{"compound": "reaction Hf(CH3)2(NH3)Cp2* → Hf(CH3)2Cp2* + NH3* on Hf/N-terminated HfN(100)", "method": "optB88-vdW//rev-vdW-DF2", "remark": "the same calculation in rev-vdW-DF2 missed its lab check; an adsorbate's ring lies on the surface, and has nearly left its metal; no saddle was found on the path; the top lies below the separated reactants or products", "E_max(proposed path) − E(adsorbed reactant) [eV]": 0.66}